DFT results

crystal & space group & case & method & remark & result \\
\hline
TaWN2 & P3m1 & -2% uniaxial strain along [0001] & r2SCAN meta-GGA & - & mean transverse strain 1.036 % \\
K$_{2}$Na$_{2}$OI$_{2}$ & I4/mmm, #139 & (001) in-plane biaxial strain of +2.4% & DFT (PBEsol) & - & strain normal to the (001) plane -1.247 % \\
BiVSi$_{2}$S$_{2}$ & P4mm, #99 & - & SevenNet-l3i5 (machine-learned potential) & without LO-TO splitting & highest zone-center phonon frequency 326 cm⁻¹ \\
LiBiO3 & R-3c & - & DFT (PBE) & doubtful & hole mass (harmonic mean over directions) 2.774 m_e \\
GeBi$_{4}$Te$_{7}$ & P-3m1, #164 & - & DFT-LDA & - & hole mass (harmonic mean over directions) 0.069 m_e \\
LiNbO3 & C2/m & -0.5% uniaxial strain along [010] & DFT (PBEsol) & - & hole mass (harmonic mean over directions) 1.430 m_e; energy relative to the unstrained cell 0.138 meV/atom; uniaxial stress, positive in tension -0.797 GPa \\
lanthanum niobate & Cmmm, #65 & - & RPBE & - & hole mass (harmonic mean over directions) 1.354 m_e \\
AuAlTe$_{2}$ & P-3m1, #164 & - & MACE-MPA-0 (machine-learned potential) & - & formation energy -0.13 eV per atom \\
Li$_{2}$BiNbO$_{6}$ & R3, #146 & - & PET-MAD-S 1.6+D3(BJ) (machine-learned potential) & - & volume 10.8 Å³ per atom \\
Sr2HfSnO6 & P4/mmm & - & DFT (PBEsol) & - & mean electron effective mass 0.32 electron masses \\
molybdenum monocarbide & P3m1, #156 & (0001) in-plane biaxial strain of -1.5% & DFT-LDA & - & volume 11.3 Å³ per atom \\
Sc$_{3}$GaO$_{6}$ & R3, #146 & - & r2SCAN meta-GGA & - & mean electron effective mass 1.89 electron masses \\
niobium mononitride & P6$_{3}$/mmc, #194 & lattice fixed to that of ZrN & PW91 & doubtful & mean Fermi velocity 4.482 10⁵ m/s \\
CoPtNi$_{2}$ & P2/m, #10 & - & DFT (PBE) & doubtful: it includes the strain energy of another functional's geometry & formation energy 0.00 eV per atom \\
MgZnO$_{2}$ & P3m1, #156 & under 10 GPa pressure & revPBE & - & volume 11.8 Å³ per atom \\
Ta$_{2}$ZnSn & Pmmm, #47 & (001) in-plane biaxial strain of +0.8% & DFT (PBE) & - & lattice constant a 2.939 Å; lattice constant b 4.360 Å; lattice constant c 5.741 Å; density 12.32 g/cm³; mean distance to the nearest neighbour 2.824 Å; shortest distance from Ta to its first shell of neighbours 2.777 Å \\